{"compound": "ikunolite (Bi4S3)", "method": "optB86b-vdW", "magnetic moment [μB/atom]": 0.00}
{"compound": "Li3UO4", "space_group": "I4/mmm", "method": "r2SCAN+U", "magnetic moment [μB/atom]": 0.00}
{"compound": "RbW2O6", "space_group": "Fd-3m", "method": "PBEsol", "magnetic moment [μB/atom]": 0.11}
{"compound": "Er3Au3Sb4", "space_group": "I-43d", "method": "r2SCAN+rVV10", "remark": "4f moments left out", "magnetic moment [μB/atom]": 0.00}